Task: estimate the r2SCAN with semicore states result for an O atom (bonded to 3 In and 1 Ga at 1.95 to 2.19 Å) in amorphous InGaZnO4 of low density (5.53 g/cm³) (defect-free, quenched sample 3) (remark: such values missed their lab check; a learned potential made the glass).
Answer: C_Q (e²qQ/h) of ¹⁷O -2.40 MHz